Computed values

According to r2SCAN, orthorhombic ordered W₀.₅Mo₀.₅O₃ (#74) ((001) plane strained biaxially by +3%) has a mean in-plane normal stress in the tension-positive convention of 12.80 GPa.